melt-quenched amorphous InGaZnO4 (quench rate 3 K/ps), Zn atom (bonded to 4 O; 3.34 Å from the defect) at an O vacancy holding two H (charge 0; as two H on metals; the missing O was bonded to 3 In and 1 Zn; nearest metals Zn at 1.9 Å, In at 2.2 Å, In at 2.2 Å, In at 2.3 Å and Ga at 3.1 Å); LAK on r2SCAN geometries (remark: such values missed their lab check; a learned potential made the glass); C_Q(⁶⁷Zn): 16.1 MHz
amorphous indium gallium zinc oxide with an atomic ratio of In:Ga:Zn = 1:3:6, Zn atom (bonded to 5 O; 3.02 Å from the defect) at an O vacancy holding one H (charge -1; as H on metal; the missing O was bonded to 1 In, 2 Ga and 1 Zn; nearest metals Ga at 1.7 Å, Ga at 1.7 Å, Zn at 1.9 Å, In at 2.6 Å and Ga at 3.2 Å); DFT-r2SCAN (remark: such values missed their lab check; a learned potential made the glass; metals trap two of the electrons, and in HSE06 such forms are almost never as stable as charge +1); C_Q(⁶⁷Zn): 23.4 MHz; quadrupolar asymmetry: 0.42